* RbAuBrCl2 (C2/m, No. 12): HSE06 computed VBM–CBM gap 1.14 eV